Simulation summary

Q: What does HSE06 on r2SCAN+rVV10 geometries give for two-layer HfS$_{2}$ in parallel orientation (bottom layer AbC, top layer BcA) (stacking notation starts at the bottom, capitals mark anions) (remark: not checked against measurements)?
A: The calculated bandgap energy is 1.95 eV.

Q: What does hybrid DFT (HSE06) give for N_Se in free-standing monolayer 2H-WSe$_{2}$ under 2% biaxial tensile strain?
A: The q$_{max}$ (stable charge states) is 0.00 e and the most negative stable charge state is -1 e.

Q: What does HISS give for the P$_{C}$-V$_{Si}$ associate in 4H-silicon carbide (Si at the h site, C at the k site, total moment 0 μB for q = -1 and 1 μB for q = -2, metastable geometry for q = -2) (remark: the same atoms are lower as another defect; a lower electronic state was found; such values missed their lab check)?
A: The emission FWHM at 0 K for hole capture in charge state -2 is 0.40 eV.

Q: What does HSE06 on r2SCAN geometries give for a Zn atom (bonded to 4 O at 1.91 to 2.06 Å) in a-InGaZnO$_{4}$ at a low density of 5.24 g/cm³ (defect-free quenched configuration #4) (remark: such values missed their lab check; a learned potential made the glass)?
A: The ⁶⁷Zn quadrupole coupling constant (C_Q) is 21.6 MHz.

Q: What does rev-vdW-DF2 with HSE06 band edges give for Au$_{i}$ in zinc oxide (chemical potentials referenced to the elemental phases) (remark: a lower state may be missing; not checked against measurements)?
A: The formation energy with the Fermi level at midgap is 3.48 eV and the lowest-formation-energy charge state at midgap is 1 e.

Task: estimate the r2SCAN+rVV10 result for wz-GaN:Zn,Nb with 16.7% Zn and 8.33% Nb as percentages of all cation sites (stress-free, Ga$_{36}$Zn$_{8}$Nb$_{4}$N$_{48}$ SQS supercell, one configuration) (remark: not checked against measurements).
Answer: c-axis longitudinal acoustic velocity with piezoelectric stiffening 7.58 km/s

Q: What does DFT (r2SCAN) give for TiN [Fm-3m] (in compression along [100], other stresses relaxed) (remark: not checked against measurements; approximate; only a few wavevectors were tested)?
A: The Cauchy stress at the first lattice instability (soft-phonon type) is 135.6 GPa and the nominal compressive strain at the onset of instability is 12.0 %.

Task: estimate the r2SCAN+rVV10 result for a 4-layer stack of H-MoTe2 in AbA BcB AbA BcB stacking (site order bottom to top, uppercase = anion, symmetric double-gate doping, T$_{el}$ = 300 K, fixed ions, ΔV = V$_{vac}$(top) − V$_{vac}$(bottom), each extrapolated to the midplane of the outermost atoms) (remark: this method missed its lab check).
Answer: Δφ (3×10¹³ electrons/cm²) -21.6 mV

Q: What does DFT (r2SCAN) give for an O atom (bonded to 4 In; 3.81 Å from the defect) at interstitial H (charge -1; as H on metal; nearest metals Zn at 1.6 Å, Zn at 1.9 Å, In at 2.9 Å, Zn at 3.0 Å and Zn at 3.0 Å) in indium zinc oxide (amorphous, 1 In per 3 Zn) (remark: such values missed their lab check; a learned potential made the glass; usually not the lowest form at this charge)?
A: The nuclear quadrupole coupling constant C_Q of ¹⁷O is -1.85 MHz and the electric-field-gradient (EFG) asymmetry η is 0.38.

Q: What does optB88-vdW//r2SCAN+rVV10 give for the reaction [I]* + Hf(NMe2)4 → NMe2* + [I]Hf(NMe2)3 (Hf(NMe2)4 = tetrakis(dimethylamido)hafnium) at a full inhibitor layer of iodoethane (bound by EtI → C2H5* + I*; 1.7 per nm²) on amorphous HfO2 with 6.7 OH per nm² (1.19 nm² cell) (remark: not checked against measurements; one patch of a glass that a learned potential made; other bonds change too)?
A: The reaction energy to the fully separated products, referenced to the separated reactants is -0.84 eV.

Task: estimate the ωB97M-V without VV10//ωB97X-D3(BJ) result for gaseous HfCl3(NSi2H6) (name: trichloro(disilylamido)hafnium).
Answer: permanent electric dipole moment 2.47 D

Q: What does rev-vdW-DF2//r2SCAN+rVV10 give for the reaction AsH3(g) → AsH2* + H* (dissociative adsorption) at the two atoms of one dimer (bare Ge and bare Ge) on clean Si$_{0.5}$Ge$_{0.5}$(001)-(2×1) strained to Si (−2.0%) (lateral cell area of 2.36 nm²) (remark: not checked against measurements; one random arrangement of the alloy)?
A: The reactant adsorption energy (negative if bound) is -0.67 eV and the energy of reaction, from isolated reactants to product is -1.39 eV.

Task: estimate the ωB97M-V//ωB97X-D3(BJ) result for the gas-phase dissociative ionization e⁻ + ReI → Re⁺ + I + 2 e⁻ (remark: not checked against measurements; includes a large, rough spin-orbit shift; a ground state's spin is unsure).
Answer: minimum energy thermochemically required for the reaction at 0 K 9.66 eV

Q: What does DFT (r2SCAN) give for crystalline InGaZnO$_{4}$ (R3m) containing 7.7×10²⁰ cm⁻³ of substitutional Ge on 6.25% of the In positions (Ga/Zn layer-ordered crystal, periodic neutral dopants, pristine r2SCAN cell, no SOC) (remark: not checked against measurements)?
A: The carrier group velocity at the Fermi surface divided by that of the pristine host band, corrected for the array's zone folding is 0.99, the spectral weight of the band crossing E$_{F}$ after unfolding is 97 %, the fraction of the band's weight on germanium at the Fermi surface is 2.5 % and the projection of the pristine host band onto the atom the dopant replaces, at the Fermi surface is 1.8 %.

Task: estimate the ωB97M-V//ωB97X-D3(BJ) result for the gas-phase dissociative electron attachment e⁻ + Hf(vinyl)(OMe)3 → Hf(OMe)3 + C2H3⁻ (remark: not checked against measurements).
Answer: minimum energy thermochemically required for the reaction at 0 K 3.08 eV

Task: estimate the scalar-relativistic MP2 result for an isolated pair of neutral Sb and Xe atoms (lowest electronic state found, classical scattering by the repulsive part of the potential, by centre-of-mass energy) (remark: not checked against measurements).
Answer: momentum-transfer cross section at 100 eV 6.20 Å² and momentum-transfer cross section at 300 eV 3.86 Å²

Task: estimate the hybrid DFT (HSE06) result for interstitial Mo in ferroelectric LiNbO3 [R3c] (remark: a lower state may be missing; an unsure finite-size correction; a charge may not be stable; the guest may have taken a host atom's site; this method missed its lab check on levels).
Answer: emission FWHM at 300 K for hole capture in charge state +5 0.80 eV

Q: What does LAK + Landauer transport give for the bcc W(001)/O/bcc W(001) junction with 14.9 O atoms per nm² (bottom-to-top order, close-packed directions parallel) (remark: the same calculation in r2SCAN missed its lab check on sharp joins of pure metals; an idealized interface)?
A: The RA product is 4.28 fΩ m², the average probability of electron reflection is 76.8 % and the Landauer conductance per unit cross-sectional area is 0.1797 ×10¹⁵ S/m².

Q: What does r2SCAN+rVV10 give for one CO2 molecule in carbon-doped oxide (SiCOH) with two CH3 for every three Si (amorphous Si$_{27}$C$_{18}$O$_{45}$H$_{54}$ model) (single-cell bottleneck, center-to-nearest-atom distance 1.95 Å in the pristine glass, closest approach 2.27 Å between O and H, evaluated at the transition state) (remark: the glass is a bond-switching model)?
A: The rigid-host harmonic frequency ω of guest mode 7 (in descending order of frequency) is 90 cm-1 and the rigid-host harmonic frequency ω of guest mode 8 (in descending order of frequency) is 60 cm-1.

Q: What does ωB97M-V/SMD//B3LYP-D4 give for Si–N bond cleavage in Si(OH)$_{3}$-NHCH$_{3}$ (a cluster model of SiCN) by H$_{3}$PO$_{4}$ in aqueous solution (3 additional explicit water molecules, 1 M etchant, associative mechanism) (remark: this method missed its lab check; the change with temperature is unreliable; ωB97M-V's Si-N barriers are far below those from measured etch rates)?
A: The Gibbs free energy of activation ΔG‡ at 80 °C for the greatest climb from the reactants or any previously reached minimum is 29.1 kJ/mol, the lg(k/s⁻¹) per bond from Eyring theory at 80 °C and c(etchant) = 1 mol/L is 8.6, the Gibbs free energy of activation ΔG‡ at 160 °C for the greatest climb from the reactants or any previously reached minimum is 28.6 kJ/mol and the lg(k/s⁻¹) per bond from Eyring theory at 160 °C and c(etchant) = 1 mol/L is 9.5.

Task: estimate the HSE06 + transition-state theory with a kT/h prefactor result for a threefold-coordinated Ga atom with one dangling bond and three N neighbours, near the interface between Si$_{3}$N$_{4}$ and the polar faces of Al$_{0.25}$Ga$_{0.75}$N (0.6 Å into the Al0.25Ga0.75N from interface 1, the metal face, (0001), of Al0.25Ga0.75N against Si3N4, total charge 0, reaction: among the atoms of Ga• + HF, a step that breaks Al-H and N-H and forms H-H) (remark: one path at one site in one model; a more direct path may be much lower; a carrier stays in the bands, so the reacting atoms have another charge; not checked against measurements).
Answer: common logarithm of the forward rate coefficient in s⁻¹, with zero-point correction, at 125 °C 1.9 and common logarithm of the forward rate coefficient in s⁻¹, with zero-point correction, at 400 °C 6.6

Task: estimate the RPBE ΔSCF on r2SCAN+rVV10 geometries result for a surface Ru atom (bonded to 6 Al and 4 Ru, and to C and Si of the adsorbate; 0.2 Å above the adsorbate-free surface's top heavy atom) beside reacted SiHMe3 (split into C2H6Si (on Ru), H (on Ru) and CH3 (on Ru)) on pristine RuAl (110) facet (surface coverage 1.00 nm⁻²) (remark: its lab check passed, but had no case like this; other products may be lower).
Answer: ΔBE(Ru 3d5/2) vs. the substrate peak 0.39 eV

Task: estimate the rev-vdW-DF2 on r2SCAN+rVV10 geometries result for the reaction Si-O + HF → Si-F + H-O of one molecule with one Si-O bond in Al$_{2}$SiO$_{5}$ glass (single typical site: bond length 1.63 Å, Si under attack with 4 O neighbors, departing O with 2 Si neighbors and a bond angle of 170°) (remark: not checked against measurements; a learned potential made the glass; other bonds change too; the search is unsure in glasses with a metal).
Answer: initial-state energy (molecule next to the bond) referenced to the free gas and the bare glass -0.41 eV

Q: What does scalar-relativistic PBE0 give for the Cd + Te system (two neutral atoms in free space) (lowest state found, impact parameter b = 0, vs. E$_{cm}$) (remark: not checked against measurements)?
A: The minimum interatomic separation R$_{min}$ in a collision at 1 eV is 2.108 Å, the minimum interatomic separation R$_{min}$ in a collision at 3 eV is 1.976 Å, the minimum interatomic separation R$_{min}$ in a collision at 10 eV is 1.756 Å, the minimum interatomic separation R$_{min}$ in a collision at 30 eV is 1.511 Å, the minimum interatomic separation R$_{min}$ in a collision at 100 eV is 1.233 Å and the minimum interatomic separation R$_{min}$ in a collision at 300 eV is 0.990 Å.

Task: estimate the PBEsol on rescaled r2SCAN geometries result for an unsupported 0.66-nm-thick nanosheet with (100) faces, made of niobium [Im$\bar{3}$m] (thickness 4 ML, temperature 300 K, current direction [001]) (remark: not checked against measurements; functionals differ widely on its moments).
Answer: width-normalized ballistic conductance 11.0 G₀/nm, G$_{ballistic}$/A 1.30 ×10¹⁵ S/m², ballistic G/A as a fraction of the bulk value 0.659, ratio of electrical conductivity to that of the bulk for a common constant relaxation time 0.380 and relative contribution of the majority spin channel to the total ballistic conductance 50 %

Task: estimate the rev-vdW-DF2 result for the CsCl-type RuSi(110) slab with one Cl-for-Si substitution 4.2 Å below its Ru/Si-terminated surface (remark: this method missed its lab check on pure metals).
Answer: E$_{sub}$ (Cl from HCl(g) − ½H$_{2}$(g), Si to Si(s)) 4.65 eV

Q: What does DFT (r2SCAN) give for a Ga atom (neighbours O at 1.79, 1.79 and 1.83 Å; nearest metal In at 2.90 Å; 2.42 Å from the defect) at an O vacancy (charge +1; the missing O was bonded to 2 Ga and 1 Zn; nearest metals Zn at 2.0 Å, Ga at 2.3 Å, Ga at 2.4 Å, Ga at 3.0 Å and In at 3.4 Å) in amorphous InGaZnO_x (In/Ga/Zn molar ratio 1/3/2) (remark: a learned potential made the glass; this form is never the stable one in HSE06)?
A: The s contribution to the local spin moment in the PAW sphere is 0.041 electrons, the p-orbital spin population in the atom's PAW sphere is 0.062 electrons and the on-site d spin population (PAW sphere) is 0.017 electrons.

Q: What does DFT (r2SCAN) give for the N$_{O}$-H$_{i}$ associate in cubic scandia [Ia$\bar{3}$] (charge 0, C1 symmetry, atom: the defect's N, with 1 H and 4 Sc as neighbours)?
A: The Einstein frequency along the stiffest axis (all other atoms fixed) is 959 cm-1, the Einstein wavenumber along the intermediate principal axis (all other atoms fixed) is 573 cm-1 and the Einstein-oscillator wavenumber ν̃_E for one atom vibrating along its axis of smallest force constant in an otherwise rigid lattice is 434 cm-1.

Q: What does DFT (r2SCAN) give for layered hexagonal (held flat) GaN with In on 33.3% of the cation sites (clamped to the wurtzite phase's (0001) plane at +2% biaxial strain, one quasi-random Ga32In16N48 cell) (remark: the same calculation in HSE06 missed its lab check)?
A: The calculated bandgap energy (counting any defect levels) is 1.34 eV.

Task: estimate the DFT (r2SCAN) result for an O atom (neighbours Zn at 1.81 Å (which has 3 O), Zn at 1.97 Å (4 O), In at 2.08 Å (4 O); 3.97 Å from the defect) at an O vacancy holding one H (charge 0; as H on metal; the missing O was bonded to 3 In and 1 Zn; nearest metals Zn at 1.9 Å, In at 2.2 Å, In at 2.8 Å, In at 3.4 Å and Zn at 3.8 Å) in amorphous InGaZnO_x (In/Ga/Zn molar ratio 1/1/2) (remark: not checked against measurements; a learned potential made the glass; this form is never the stable one in HSE06).
Answer: ¹⁷O isotropic hyperfine coupling constant -50.5 MHz, smallest-magnitude ¹⁷O A-tensor principal component -28.3 MHz, oxygen-17 principal hyperfine parameter A of intermediate magnitude -28.6 MHz and largest-magnitude principal value of the ¹⁷O hyperfine tensor -94.4 MHz

Q: What does DFT (r2SCAN) give for t-phase ZrO$_{2}$ (space group P42/nmc) with 12.5 cation% Te (stress-free, Zr$_{28}$Te$_{4}$O$_{64}$ SQS supercell, one configuration) (remark: not checked against measurements; the tetragonal cell has distorted in this method)?
A: The calculated bandgap energy (counting any defect levels) is 3.54 eV.

Task: estimate the B2GP-PLYP-D3(BJ)//ωB97X-D3(BJ) result for the GeCl$_{2}$Br + Cl channel of gas-phase GeCl$_{3}$Br dissociation (remark: not checked against measurements).
Answer: dissociation energy at 0 K 3.71 eV